{"formula": "amorphous InGaZnO4 (a-InGaZnO4)", "case": "Zn atom (bonded to 5 O; 2.93 Å from the defect) at an O vacancy holding one H (charge -1; as H on metal; the missing O was bonded to 2 In and 1 Zn; nearest metals In at 2.0 Å, In at 2.1 Å, Zn at 2.4 Å, Ga at 2.8 Å and Ga at 2.9 Å)", "xc": "r2SCAN meta-GGA", "remark": "such values missed their lab check; a learned potential made the glass; metals trap two of the electrons, and in HSE06 such forms are almost never as stable as charge +1", "C_Q (e²qQ/h) of ⁶⁷Zn [MHz]": 24.3, "EFG asymmetry parameter η": 0.06}
{"formula": "amorphous indium-zinc oxide (1:5 In:Zn)", "case": "Zn atom (bonded to 4 O; 2.90 Å from the defect) at an O vacancy holding one H (charge +1; as H on metal; the missing O was bonded to 4 Zn; nearest metals Zn at 1.8 Å, Zn at 1.8 Å, Zn at 2.4 Å, Zn at 2.9 Å and Zn at 3.1 Å)", "xc": "r2SCAN meta-GGA", "remark": "such values missed their lab check; a learned potential made the glass", "C_Q (e²qQ/h) of ⁶⁷Zn [MHz]": 16.0, "EFG asymmetry parameter η": 0.69}